crystal & system & method & remark & distance of closest approach (at 1 eV) [Å] & distance of closest approach (at 3 eV) [Å] & distance of closest approach (at 10 eV) [Å] & distance of closest approach (at 30 eV) [Å] & distance of closest approach (at 100 eV) [Å] \\
\hline
isolated neutral Nb–Tl diatomic system & lowest state identified, atoms colliding head-on, vs. initial relative kinetic energy & scalar-relativistic LDA & not checked against measurements; lacks spin-orbit coupling, which matters here & 2.094 & 1.992 & 1.781 & 1.533 & 1.239 \\